Calculated properties

[PBEsol on HSE06 geometries] beta-Si3N4 (P63/m), As on N's site, charge -1, spin 1/2, on the N site with 3 Si at a mean 1.74 Å, about C1 symmetry, nucleus: N with 3 Si at 1.71 to 1.76 Å, 1.76 Å from the atom with the most spin (remark: this charge is never the stable one): ¹⁴N isotropic hyperfine coupling constant = 76.2 MHz, dipolar hyperfine coupling T of ¹⁴N (A∥ = A_iso + 2T) = 3.34 MHz, ∫(ρ↑ − ρ↓) dV over the atom's Voronoi cell = 0.092 electrons
[DD-PBE0 on HSE06 geometries] wurtzite AlN (P63mc), N on Al's site, charge -1, spin 1/2, about Cs symmetry, nucleus: N with 1 N at 1.45 Å and 3 Al at 1.92 to 2.06 Å, 1.45 Å from the atom with the most spin, mean of 2 alike: ¹⁴N isotropic hyperfine coupling constant = 1.22 MHz, dipolar hyperfine coupling T of ¹⁴N (A∥ = A_iso + 2T) = 5.96 MHz, ¹⁴N nuclear quadrupole coupling constant = 4.53 MHz, ∫(ρ↑ − ρ↓) dV over the atom's Voronoi cell = 0.105 electrons
[HSE] alpha-GaN, Sn_Ga-V_Ga, charge -1, spin 1/2, about C1 symmetry, nucleus: N with 4 Ga at 1.94 to 1.96 Å, 2.97 Å from the atom with the most spin, the lower in isotropic coupling's size of 2 such: ¹⁴N isotropic hyperfine coupling constant = 5.09 MHz, dipolar hyperfine coupling T of ¹⁴N (A∥ = A_iso + 2T) = 1.95 MHz, ¹⁴N nuclear quadrupole coupling constant = 0.06 MHz, ∫(ρ↑ − ρ↓) dV over the atom's Voronoi cell = 0.034 electrons, s-orbital spin population in the atom's PAW sphere = 0.002 electrons, PAW-sphere p spin population of the atom = 0.025 electrons
[DD-PBE0 on HSE06 geometries] Si₂N₂O (Cmc2₁), O_N-V_Si, charge -2, spin 1/2, about C1 symmetry, nucleus: N with 2 Si at 1.63 to 1.64 Å, 2.93 Å from the atom with the most spin: ¹⁴N isotropic hyperfine coupling constant = 18.7 MHz, dipolar hyperfine coupling T of ¹⁴N (A∥ = A_iso + 2T) = 2.58 MHz, ¹⁴N nuclear quadrupole coupling constant = -1.20 MHz, ∫(ρ↑ − ρ↓) dV over the atom's Voronoi cell = 0.052 electrons